compound; space group; system; method; remark; result
tetragonal BaTiO3; P4mm; interstitial Ar; hybrid DFT (HSE06); "the perfect host is probably unstable at 0 K; the guest may have taken a host atom's site; this charge state isn't settled"; nearest-neighbor Ar-O distance (charge state +3) 2.37 angstrom
HfZrO4; #65; Ar_i; DD-RSH-CAM; this charge state isn't settled; "nearest-neighbor Ar-O distance (charge state 0) 2.42 angstrom; nearest-neighbor Ar-O distance (charge state -2) 2.40 angstrom"